r2SCAN with spin–orbit coupling run on Hf3 Lu4 O12 (P-1), free holes (remark: The holes are so heavy that they may hop rather than move in bands, which the calculation assumes) finished: 600 K Seebeck coefficient when doped to 1e+18 carriers per cubic centimeter = 846 μV/K, 600 K Seebeck coefficient when doped to 1e+19 carriers per cubic centimeter = 647 μV/K, 600 K Seebeck coefficient when doped to 1e+20 carriers per cubic centimeter = 449 μV/K, 600 K Seebeck coefficient when doped to 1e+21 carriers per cubic centimeter = 253 μV/K
HSE06 with spin–orbit coupling run on Zn4TeSe2S (I-42m), holes finished: 600 K Seebeck coefficient when doped to 1e+18 carriers per cubic centimeter = 595 μV/K, 600 K Seebeck coefficient when doped to 1e+19 carriers per cubic centimeter = 400 μV/K, 600 K Seebeck coefficient when doped to 1e+20 carriers per cubic centimeter = 220 μV/K, 600 K Seebeck coefficient when doped to 1e+21 carriers per cubic centimeter = 88 μV/K